compound	symmetry	case	functional	electron affinity [eV]
ordered Cd<sub>0.5</sub>Zn<sub>0.5</sub>Se	R3m	(11-20) face, 12.6 Å slab	r2SCAN meta-GGA	4.23